| crystal | space group | system | theory | result | experiment |
|---|---|---|---|---|---|
| LaCoSi | I41md, No. 109 | no spin | r²SCAN | density 6.22 g/cm³; cohesive energy 4.92 eV/atom; states at Fermi level 0.60 per eV per atom | - |
| LuTa3B5 | Cmcm, No. 63 | - | PBE | density 12.76 g/cm³; energy above competing phases 15 meV/atom; cohesive energy 7.41 eV/atom; states at Fermi level 0.20 per eV per atom | - |
| Mg | I4/mmm, No. 139 | - | r²SCAN | density 1.79 g/cm³; energy above competing phases 27 meV/atom; cohesive energy 1.68 eV/atom; states at Fermi level 0.39 per eV per atom | Mg (hcp, P63/mmc): cohesive energy 35.6 kcal/mol, or 1.54 eV per atom (heat of sublimation); Mg (phase not stated): density 1.74 g/cm³ (hexagonal) |
| LiYCl2 | P63/mmc, No. 194 | no spin | r²SCAN | density 3.51 g/cm³; cohesive energy 3.85 eV/atom | - |